{"compound": "WMoSi4", "space_group": "C2/m", "system": "(100) surface, 3.9 Å film", "method": "PBE", "electronic DOS in a window of about ±0.2 eV centered on the Fermi energy [states/eV per atom]": 1.102}
{"compound": "hcp yttrium(11-20) surface", "space_group": "P6₃/mmc, no. 194", "system": "thickness t = 3.6 Å", "method": "rev-vdW-DF2", "electronic DOS in a window of about ±0.2 eV centered on the Fermi energy [states/eV per atom]": 3.314}
{"compound": "FeCoNi₂(110) surface", "space_group": "Pmmm, no. 47", "system": "thickness t = 8.0 Å", "method": "PBEsol", "electronic DOS in a window of about ±0.2 eV centered on the Fermi energy [states/eV per atom]": 0.935, "spin polarisation of the electronic states near the Fermi level [%]": -65.05, "largest on-site spin moment [μB]": 2.799}
{"compound": "vanadium disilicide (VSi₂)", "space_group": "Fddd, no. 70", "system": "(001) face, thickness t = 6.2 Å", "method": "LDA", "electronic DOS in a window of about ±0.2 eV centered on the Fermi energy [states/eV per atom]": 1.062}
{"compound": "PdNiSeTe", "space_group": "P3m1", "method": "PBE", "electronic DOS in a window of about ±0.2 eV centered on the Fermi energy [states/eV per atom]": 0.598, "mean Fermi velocity ⟨v_F⟩ [10⁵ m/s]": 4.264}
{"compound": "AlCu(001) surface", "space_group": "Pmmn, no. 59", "system": "thickness t = 5.2 Å", "method": "PBE", "electronic DOS in a window of about ±0.2 eV centered on the Fermi energy [states/eV per atom]": 0.333}
{"compound": "CdNiSe₂", "space_group": "R3m, no. 160", "method": "PBE", "electronic DOS in a window of about ±0.2 eV centered on the Fermi energy [states/eV per atom]": 0.822, "mean Fermi velocity ⟨v_F⟩ [10⁵ m/s]": 3.115, "spin polarisation of the electronic states near the Fermi level [%]": -30.82, "largest on-site spin moment [μB]": 0.676}
{"compound": "TaVRu₂(110) surface", "space_group": "P4/mmm, no. 123", "system": "thickness t = 6.2 Å", "method": "PBEsol", "electronic DOS in a window of about ±0.2 eV centered on the Fermi energy [states/eV per atom]": 1.044}
{"compound": "B20 NiSi", "space_group": "P213", "system": "(001) surface, 4.5 Å film", "method": "r2SCAN", "electronic DOS in a window of about ±0.2 eV centered on the Fermi energy [states/eV per atom]": 0.383}
{"compound": "Fe₂PAsSe₆", "space_group": "Cm, no. 8", "method": "optB88-vdW", "electronic DOS in a window of about ±0.2 eV centered on the Fermi energy [states/eV per atom]": 0.686}
{"compound": "NiAl3", "space_group": "P21/m", "method": "WC", "electronic DOS in a window of about ±0.2 eV centered on the Fermi energy [states/eV per atom]": 0.392}
{"compound": "Cu₂InAl₃(110) surface", "space_group": "Fmm2, no. 42", "system": "thickness t = 4.3 Å", "method": "WC", "remark": "doubtful", "electronic DOS in a window of about ±0.2 eV centered on the Fermi energy [states/eV per atom]": 0.557}
{"compound": "HfTiSi₂", "space_group": "Pmc2₁, no. 26", "method": "PBE", "electronic DOS in a window of about ±0.2 eV centered on the Fermi energy [states/eV per atom]": 0.264}
{"compound": "NbSiAs(100) surface", "space_group": "P4/nmm, no. 129", "system": "thickness t = 3.5 Å", "method": "PBEsol", "electronic DOS in a window of about ±0.2 eV centered on the Fermi energy [states/eV per atom]": 0.815}
{"compound": "γ''-Ni3Nb", "space_group": "I4/mmm", "system": "(100) surface, 3.6 Å film", "method": "r2SCAN", "electronic DOS in a window of about ±0.2 eV centered on the Fermi energy [states/eV per atom]": 1.440}
{"compound": "ε-Ag₃Sn", "method": "PBEsol", "electronic DOS in a window of about ±0.2 eV centered on the Fermi energy [states/eV per atom]": 0.261}
{"compound": "PdPtSbBi(11-20) surface", "space_group": "P3m1, no. 156", "system": "thickness t = 8.4 Å", "method": "PBEsol", "remark": "doubtful", "electronic DOS in a window of about ±0.2 eV centered on the Fermi energy [states/eV per atom]": 0.331}
{"compound": "hcp Au", "space_group": "P63/mmc", "system": "(0001) surface, 12.2 Å film", "method": "revPBE+D3(BJ)", "electronic DOS in a window of about ±0.2 eV centered on the Fermi energy [states/eV per atom]": 0.312}
{"compound": "TaRu3", "space_group": "Pm-3m", "method": "r2SCAN", "electronic DOS in a window of about ±0.2 eV centered on the Fermi energy [states/eV per atom]": 1.057, "mean Fermi velocity ⟨v_F⟩ [10⁵ m/s]": 5.066}
{"compound": "Cu", "system": "(111) film, about 8 Å thick, with Pd for the outermost Cu", "method": "PBE", "electronic DOS in a window of about ±0.2 eV centered on the Fermi energy [states/eV per atom]": 0.410}
{"compound": "bcc tantalum metal(110) surface", "system": "thickness t = 7.0 Å", "method": "RPBE", "electronic DOS in a window of about ±0.2 eV centered on the Fermi energy [states/eV per atom]": 1.296}
{"compound": "L11 NiCu", "space_group": "R-3m", "system": "(10-10) surface, 3.6 Å film", "method": "vdW-DF-C09", "electronic DOS in a window of about ±0.2 eV centered on the Fermi energy [states/eV per atom]": 1.472}
{"compound": "IrCo₃Ni₂(10-10) surface", "space_group": "P-3m1, no. 164", "system": "thickness t = 4.4 Å", "method": "PBEsol", "electronic DOS in a window of about ±0.2 eV centered on the Fermi energy [states/eV per atom]": 1.486, "spin polarisation of the electronic states near the Fermi level [%]": -51.25, "largest on-site spin moment [μB]": 1.878}
{"compound": "Ru₂FePb", "space_group": "Fm-3m, no. 225", "method": "PBE", "remark": "doubtful", "electronic DOS in a window of about ±0.2 eV centered on the Fermi energy [states/eV per atom]": 0.551, "spin polarisation of the electronic states near the Fermi level [%]": 56.53}